First-principles data

[RPA@r²SCAN] NaCaTa2N4 [P2/m]: ΔE_mix vs. R-3m CaTaN2 and R-3m NaTaN2 = -4.577 meV per atom